Calculated properties

DFT-PBE gives LaAlTa2O8 (Cm) a formation energy from the elements of -2.92 eV/atom. AM05 gives PdBiSb (P-1) (remark: doubtful: it includes the strain energy of another functional's geometry) a formation energy from the elements of -0.26 eV/atom.